Q: What does DFT-r2SCAN give for Ag$_5$Au$_4$Ge (space group P4/mmm)?
A: The ΔH$_f$ is 0.00 eV per atom.

Q: What does DFT-HSE06 give for IBr (iodine monobromide) (space group Cmcm)?
A: The computed minimum direct band gap is 2.45 eV, the computed E$_{gap}$ with SO coupling is 2.23 eV and the computed direct gap E$_g$,dir with spin-orbit coupling included is 2.35 eV.

Q: What does DFT-r2SCAN give for KH3P2O6 (space group P21/c)?
A: The b-axis hole mass m$_h$,b is 11 mₑ and the effective mass of holes at 2° to the c-axis is 48 mₑ.

Q: What does r2SCAN+rVV10 give for YSb$_3$S$_6$ (space group P2$_1$/m)?
A: The elastic modulus c$_{46}$ is 8.7 GPa.

Q: What does DFT-HSE06 give for Cu$_2$HfTeSe$_2$ (space group C2/m)?
A: The computed band gap is 0.84 eV.

Q: What does DFT-HSE06 give for VO$_2$ (vanadium dioxide) (space group C2/m)?
A: The computed minimum direct band gap is 1.90 eV.

Q: What does r2SCAN+rVV10 shifted to the HSE06 gap give for Rb2CeAg2S4 (space group C2/m, #12)?
A: The 589 nm index of refraction with vibration direction nearly normal to (001) is 2.42, the index of refraction for b-polarized light (589 nm) is 2.83 and the refractive index at 589 nm in a direction 5° from the a axis is 3.23.

Q: What does r2SCAN+rVV10 shifted to the HSE06 gap give for CaEuH2I2 (space group P4mm)?
A: The refractive index perpendicular to the c axis at 589 nm is 2.16 and the refractive index n$_c$ at 589 nm is 2.12.

Task: estimate the r2SCAN + SOC result for Ba3Se2S (space group Immm).
Answer: Δ$_{SO}$ 0.34 eV, valence-band spin splitting 0.00 meV, k-linear spin-splitting coefficient of the valence band 0.00 eV Å, spin-splitting energy ΔE (CB) 0.00 meV and coefficient α of the linear-in-k spin splitting in the conduction band 0.00 eV Å

Task: estimate the DFT-HSE06 result for GdCu$_2$ScO$_4$ (space group P$\bar{3}$m1).
Answer: computed band gap 3.70 eV

Task: estimate the r2SCAN + SOC result for FeRh$_{12}$Pt$_3$ (space group P4/mmm).
Answer: MAE/V 0.47 MJ/m³, E$_{MCA}$ 0.65 meV per magnetic atom and spin magnetisation 0.16 T

Q: What does r2SCAN+U give for CrTa$_2$O$_5$N (space group P2$_1$)?
A: The abs(m$_{spin}$) on Cr (SOC) is 2.43 μ_B.